Simulation summary

GeSb2Te4 (0001) (R-3m) covered by Pr2O3 (0001) (P-3m1) by r²SCAN+rVV10 with HSE06 band edges (remark: 4f levels left out) => valence band offset Ev(film) − Ev(substrate) -2.64 eV
Ta5B6 (010) (Cmmm)/Zr2InN (0001) (P63/mmc) interface by r²SCAN+rVV10 => smallest cross-interface atomic separation 2.17 Å
VPd2 on Ge(111) by r²SCAN with HSE06 band edges (remark: this method failed its lab check) => Schottky barrier height for electrons 0.67 eV, Schottky barrier height for holes -0.02 eV
Mg3NF3 (100) (Pm-3m)/SnO (001) (P4/nmm) interface by r²SCAN+rVV10 => work of separation 0.29 J/m^2, smallest cross-interface atomic separation 3.43 Å, interfacial dipole energy -0.16 eV
Al (111) (Fm-3m)/Bi2Te3 (0001) (R-3m) interface by r²SCAN+rVV10 => smallest cross-interface atomic separation 2.86 Å
a-Hf0.7Si0.3O2 in contact with Si (001) by r²SCAN with dielectric-dependent hybrid r²SCAN band edges (remark: a learned potential made the glass; doubtful; this method failed its lab check) => internal photoemission threshold 2.98 eV
film of largely disordered Pt3Zr on a-HfSiO4, with 7 O/nm² at the interface by r²SCAN with HSE06 band edges (remark: a learned potential made the glass; doubtful) => Schottky barrier height for holes 3.278 eV
SiO2 (100) (rutile structure) covered by Ir (111) by r²SCAN+rVV10 with HSE06 band edges => Schottky barrier height for electrons 3.27 eV
Ni3Sn4 (100) (C2/m)/Au2O3 (010) (Fdd2) Schottky contact by r²SCAN+rVV10 with HSE06 band edges (remark: this method failed a lab check: a barrier's change between two metals on one substrate) => Schottky barrier height for electrons 1.04 eV, Schottky barrier height for holes 1.46 eV
Mo2N (001) (I41/amd)/FePt (001) (P4/mmm) interface by r²SCAN+rVV10 => work of separation 3.97 J/m^2, smallest cross-interface atomic separation 2.20 Å, Φ(film) − Φ(substrate) -0.86 eV
MnPd (001) (P4/mmm)/AgLaOS (001) (P4/nmm) Schottky contact by r²SCAN+rVV10 with HSE06 band edges (remark: this method failed a lab check: a barrier's change between two metals on one substrate) => Schottky barrier height for electrons 1.36 eV, Schottky barrier height for holes 1.04 eV
Co (10-10) (P63/mmc)/SrHCl (001) (P4/nmm) interface by r²SCAN+rVV10 (remark: this method failed a lab check: work of separation) => work of separation 0.65 J/m^2